Calculated properties

r2SCAN meta-GGA predicts that manganese disilicide in Fddd has a density of 5.29 g/cm³, an energy above competing phases of 125 meV/atom, a cohesive energy of 4.30 eV/atom and a states at Fermi level of 0.14 per eV per atom. In experiments on MnSi2 (phase not stated), the density is 5.24 g/cm³ (286 K).
r2SCAN meta-GGA gives AlCTa3 in Cmcm a density of 13.09 g/cm³, an energy above competing phases of 35 meV/atom, a cohesive energy of 7.49 eV/atom and a states at Fermi level of 0.34 per eV per atom.
r2SCAN meta-GGA predicts that DyO4Pa in P4_2/mmc has a density of 9.88 g/cm³ and an energy above competing phases of -167 meV/atom.
r2SCAN meta-GGA predicts that GePdTi in F-43m has a density of 7.28 g/cm³, an energy above competing phases of 64 meV/atom and a cohesive energy of 4.89 eV/atom.
r2SCAN meta-GGA predicts that GaAsO4 in P-1 has a density of 4.86 g/cm³ and a cohesive energy of 4.47 eV/atom. When GaAsO4 (hexagonal, P3121) is measured, the density is 4.2 g/cm³.
r2SCAN meta-GGA predicts that olivine-type calcium orthogermanate has a density of 3.56 g/cm³, an energy above competing phases of -34 meV/atom and a cohesive energy of 5.58 eV/atom. In experiments on it, the density is 3.53 g/cm³ (γ, olivine type).
revTPSS predicts that tantalum mononitride in Pm has a density of 14.65 g/cm³ and a states at Fermi level of 0.08 per eV per atom. Experimentally, TaN (hexagonal, P-62m) has a density of 14.1 g/cm³ (directly measured, not X-ray density).
r2SCAN meta-GGA predicts that Cs2CuAlCl5F in P-1 has a density of 2.78 g/cm³, an energy above competing phases of 52 meV/atom and a cohesive energy of 3.66 eV/atom.
r2SCAN+rVV10 gives NbO6Re in P-1 a density of 6.30 g/cm³, an energy above competing phases of 100 meV/atom and a cohesive energy of 6.10 eV/atom.
r2SCAN meta-GGA predicts that La2O4S5ThZn4 in I-4m2 has a density of 5.23 g/cm³ and a cohesive energy of 5.13 eV/atom.
r2SCAN meta-GGA predicts that Ru3Sb3Sn4 in Im-3m has a density of 9.16 g/cm³, an energy above competing phases of 14 meV/atom, a cohesive energy of 4.15 eV/atom and a states at Fermi level of 0.04 per eV per atom.
r2SCAN meta-GGA gives K2BaHfW2O9 in P3m1 a density of 7.74 g/cm³, an energy above competing phases of 39 meV/atom, a cohesive energy of 6.19 eV/atom and a states at Fermi level of 0.27 per eV per atom.